DFT results

According to PBEsol+U, a hole in corundum-structured In$_2$O$_3$ under strains of +2% and −3% has a polaron stabilization energy of 0.998 eV, a barrier for a single hop of 0.435 eV and an optical depth of the trap of 2.35 eV.